First-principles data

LiGaTiS4 (space group I-4) was studied in r2SCAN, where its total magnetic moment per atom equals 0.00 μ_B/atom. Within optB86b-vdW, the alpha-lead(IV) oxide (110) surface (space group Pbcn) is found to have a specific surface energy of 0.89 J/m2. Hydrogen at an interstitial site (H_i) in Dy5Pd2Cd (space group I4/mcm) was studied in r2SCAN (remark: 4f moments left out), where its E_b of one added H atom equals 1.22 eV, its excess volume of the cell with one added H atom over the pristine cell equals 0.2 Å^3 and its M_tot(host cell + one H atom) − M_tot(host cell) equals -1.15 Bohr magnetons. the Lu2MgOs (100) surface (space group Fm-3m) (another termination) was studied in r2SCAN+rVV10, where its specific surface energy equals 1.61 J/m2. lithium tetrachlorogallate (LiGaCl4) (space group P21/c) was studied in r2SCAN, where its ΔE_f equals -1.61 eV per atom. Within VASP (PBEsol with hybrid band edges), Si–10% Ge alloy with Ga and Sb concentrations of 10^15.5 and 10^16 cm⁻³ respectively, grown at 900 °C under a hydrogen partial pressure of 10^−1 bar and post-annealed at 300 °C (remark: in holes, at the solubility limit) is found to have a log10 doping limit (cm⁻³) of 19.64. K6Gd4O9 (space group P2/m) was studied in r2SCAN, where its total magnetic moment per atom equals 0.00 μ_B/atom. AcPaO4 (space group R-3m) was studied in HSE06, where its theoretical bandgap energy equals 4.88 eV.